Simulation summary

## adsorbed atomic H on Si-terminated TaSi2(10-12) precovered with 9.2 × 10¹⁴ Cl atoms/cm², supercell area of 1.53 nm²
rev-vdW-DF2 results
remark: the surface itself rearranges; the layer has a lower arrangement that the search missed; may include a further rebuilding of the surface; the layer is metastable
closest H(ads)–Si(surf) contact: 1.61 Å
closest H(ads)–Ta(surf) contact: 1.87 Å

## atomic H adsorbed on Si-terminated Mo3Si(110) precovered with 11.8 Si per nm², 1.35 nm² cell
rev-vdW-DF2 results
remark: the surface itself rearranges
closest H(ads)–Si(surf) contact: 1.51 Å